Simulation summary

Crystal & Symmetry & Theory & Remark & Enthalpy of mixing ΔH$_{mix}$ from the I-4 end members BeZn$_4$Te$_5$ and BeHg$_4$Te$_5$ [meV/atom] \\
\hline
triclinic BeZn$_3$HgTe$_5$ & P1 & HSEsol & doubtful: it includes the strain energy of another functional's geometry & 1.776 \\